Simulation summary

formula  space group  system  method  remark  ΔE<sub>sub</sub> [eV]
TaW<sub>2</sub>MoN<sub>4</sub>  P-3m1  Nb replacing Ta, substituted fraction x = 1/4  r²SCAN+rVV10  doubtful: it includes the strain energy of another functional's geometry  0.02
GeSi2  P1  Sn substituting for Si (site 2 of 8), 1 in 16  PET-OMat-S (machine-learned potential)  -  0.50
hexagonal La2O3  P-3m1  P substituting for O (6-fold site), under +1.5% of biaxial strain in the (0001) plane, 1 in 18  DFT (PBEsol)  -  5.60
Ga<sub>5</sub>PAs<sub>4</sub>  Cm  Ge replacing As (site 1 of 4), substituted fraction x = 1/20  DFT (PBEsol)  doubtful  1.08
NiAl  R-3m  Pd replacing Ni, in-plane biaxial strain of +1.6%, (0001) orientation (pseudocubic {111}), 1-in-16 substitution  SevenNet-l3i5 (machine-learned potential)  -  -0.35
RuCuAl<sub>4</sub>  I422  Ga replacing Al, substituted fraction x = 1/16  optB88-vdW  doubtful: it includes the strain energy of another functional's geometry  0.32
Mg2SnSe3  Immm  Ga substituting for Sn, 1 in 5  DFT (PBEsol)  -  0.08
AgCuIn<sub>2</sub>Te<sub>4</sub>  I-4  Pb replacing In (site 1 of 2), substituted fraction x = 1/8  DFT (PBE)  -  0.77
Ta3CN2  Cm  O substituting for N (site 1 of 2), 1 in 12  SevenNet-l3i5 (machine-learned potential)  -  -1.01
GaAl<sub>3</sub>N<sub>4</sub>  P3m1  Si replacing Ga, substituted fraction x = 1/4  DFT-LDA  doubtful: it includes the strain energy of another functional's geometry  0.81
Li<sub>2</sub>TaNbO<sub>6</sub>  R3  Sn replacing Nb, substituted fraction x = 1/4  DFT (PBE)  doubtful: it includes the strain energy of another functional's geometry  7.17
V3Co  Pm-3n  Ni substituting for Co, 1 in 8  DFT (PBEsol)  -  0.16